formula & symmetry & system & method & mean distance from C to 3 Mo neighbours (for the defect's C) [Å] & net spin moment [μB] \\
\hline
2H-MoS2 & P63/mmc & C on S's site next to Cl on S's site, 2H polytype, at the measured lattice, charge +1, C3v symmetry & DFT (r2SCAN) & 2.008 & 0 \\